amorphous InGaZnO<sub>4</sub>, O atom (bonded to 1 In and 2 Ga; 2.57 Å from the defect) at an O vacancy (charge 0; the missing O was bonded to 3 In and 1 Ga; nearest metals In at 1.8 Å, In at 2.0 Å, In at 2.2 Å, Ga at 2.4 Å and Ga at 3.3 Å) / HSE06 on r²SCAN geometries (remark: such values missed their lab check; a learned potential made the glass) / ¹⁷O C_Q: 6.65 MHz